Calculated properties

With PBEsol+D3(BJ), we obtain for the (10-10) surface of wurtzite InP [P63mc] (14.6 Å film) a CBM depth below vacuum of 4.38 eV. When InP (zinc blende, F-43m) is measured, the electron affinity is 4.38 eV (300 K).